With PET-OMat-S (machine-learned potential), we obtain for Al6AgPtRu2 [Amm2, #38] an enthalpy of formation of -0.6 eV atom⁻¹. Calculations on ZnPo [P63mc] with GAM yield an enthalpy of formation of -0.2 eV atom⁻¹. With GGA-PBEsol, we obtain for Pb2S3 [C2/c] an enthalpy of formation of -0.4 eV atom⁻¹. With r²SCAN, we obtain for Mg2Cd2SSe3 [P3m1] an enthalpy of formation of -1.1 eV atom⁻¹.